Computed values

crystal & space group & case & functional & computed E_g [eV] \\
\hline
Ta3O7F & Cmm2, #35 & - & an optimally tuned hybrid with spin-orbit coupling & 3.97 \\
Tl2AuTaSe4 & C2 & - & HSE06 & 1.59 \\
MnOF3 & P42/mnm & - & r²SCAN+rVV10 & 0.00 \\
CdZnPN3 & Cc & - & HSEsol & 3.01 \\
AgSnF6 & P-1 & - & r²SCAN & 1.01 \\
RbPa3O8 & Amm2 & no spin & r²SCAN & 2.93 \\
SrCaBiH & P4/nmm, #129 & - & HSE06 & 1.02 \\
RbNi2P & Pmmn, #59 & - & PBE & 0.00 \\